Simulation summary

Formula & Symmetry & Functional & net spin moment [μB per atom] \\
\hline
cubic CrCsSe2 & #227 & GGA-PBE & 0.75 \\
cubic Hg4Pb3Pd3 & #229 & r2SCAN+rVV10 & 0.00 \\